Simulation summary

Q: What does DFT-r2SCAN give for orthorhombic Sr₃Pd₂Au₃ in Cmcm, No. 63?
A: The distance between the nearest palladium and gold atoms is 2.68 Å, the distance between the nearest strontium and gold atoms is 3.18 Å and the distance between the nearest strontium and palladium atoms is 3.21 Å.

Task: estimate the DFT-r2SCAN result for monoclinic PdPtSb₄ in P2₁/c, No. 14.
Answer: interband imaginary permittivity ε″ at 0.5 eV 13, interband imaginary permittivity ε″ at 0.75 eV 28, interband imaginary permittivity ε″ at 1 eV 23, interband imaginary permittivity ε″ at 1.25 eV 27, interband imaginary permittivity ε″ at 1.5 eV 36 and interband imaginary permittivity ε″ at 2 eV 38

Q: What does r2SCAN+rVV10 give for monoclinic AuF in P2₁/m, No. 11?
A: The volume is 14.6 Å^3/atom.

Task: estimate the DFT-HSE06 result for monoclinic KLiMnO₂ in C2/m, No. 12.
Answer: calculated E_gap 3.28 eV

Q: What does DFT-r2SCAN give for rhombohedral Au₆Zn in R-3m, No. 166?
A: The N(EF) including spin-orbit coupling is 0.29 per eV per atom.

Q: What does DFT-HSE06 give for orthorhombic MgRuSn in Fdd2, No. 43?
A: The calculated E_gap is 0.28 eV.

Task: estimate the DFT-r2SCAN result for orthorhombic BaNiPuS₃ in Cmcm, No. 63.
Answer: centroid of the occupied Pu 5f PDOS (EF = 0) -1.40 eV, S 3p orbital occupancy per atom 4.8 and centroid of the occupied S 3p PDOS (EF = 0) -3.84 eV

Task: estimate the DFT-r2SCAN result for monoclinic Sc₃HfIn in P2₁/m, No. 11.
Answer: largest local spin moment inside an integration sphere 0.42 Bohr magnetons

Q: What does DFT-HSE06 give for TlPbSeCl in R3m?
A: The calculated E_gap is 1.42 eV.

Task: estimate the DFT-r2SCAN result for orthorhombic PdCuAl in Cmcm, No. 63.
Answer: B0 165 GPa

Q: What does r2SCAN+U shifted to the HSE06 gap give for tetragonal RaLa₂Cr₂O₇ in I4/mmm, No. 139?
A: The E_onset (direct absorption, α = 1/μm) is 4.16 eV, the calculated absorption onset relative to the band gap is 0.28 eV, the E_onset (direct absorption, α = 10/μm) is 4.83 eV, the 589 nm absorption coefficient due to k-conserving transitions is 0.00 per μm and the ideal solar cell efficiency for a 0.5 μm thick absorber with direct absorption only is 0.0 %.

Task: estimate the DFT-r2SCAN result for monoclinic Ca₄SiN₄ in P2₁/c, No. 14.
Answer: ΔE(VB1–VB2) 0.01 eV

Q: What does DFT-r2SCAN give for Y2RuPd in P4/mmm?
A: The interband imaginary permittivity ε″ at 0.5 eV is 65, the interband imaginary permittivity ε″ at 0.75 eV is 54, the interband imaginary permittivity ε″ at 1 eV is 48, the interband imaginary permittivity ε″ at 1.25 eV is 30, the interband imaginary permittivity ε″ at 1.5 eV is 19 and the interband imaginary permittivity ε″ at 2 eV is 15.

Q: What does r2SCAN+rVV10 give for orthorhombic Rb₅CmO₄ in Pmmn, No. 59?
A: The spacing between the uppermost valence band and the next one of like spin is 0.01 eV.

Q: What does r2SCAN+U+rVV10 give for monoclinic CsTlCuCl₄ in P2₁/m, No. 11?
A: The mean energy of the filled copper 3d states measured from the valence band edge is -3.73 eV, the Cl 3p orbital occupancy per atom is 5.6 and the mean energy of the filled chlorine 3p states measured from the valence band edge is -1.84 eV.

Q: What does r2SCAN+rVV10 give for trigonal Cs₃CaIn₂Br₉ in P-3m1, No. 164?
A: The ratio of absorption cross-section to particle volume for a small sphere suspended in water at wavelengths of 400 to 700 nm is 1.9 μm²/μm³ and the ratio of absorption cross-section to particle volume for a small sphere suspended in water at wavelengths of 700 to 1350 nm is 11 μm²/μm³.